DFT results

Ga₂VTa₂ in P4/mbm | r2SCAN | calculated energy gap 0.0 eV
Al₂NiLa₆ in P-62m | r2SCAN | calculated energy gap 0.0 eV